First-principles data

At the r2SCAN level, the (110) surface of Rh3Te2 [Cmcm] shows a work function φ of 4.67 eV. According to r2SCAN+rVV10, the (210) face of Ba2PdBi [No. 225] has a work function φ of 2.32 eV.